First-principles data

Crystal; Space group; Case; Functional; Calculated band gap [eV]
Cl1 H1 O1 Sr1; P3m1; -; DD-r2SCANH; 8.21
Hf1 N8 Si5; I-4; (001)-plane biaxial strain: +3%; GFN1-xTB (tight binding); 2.04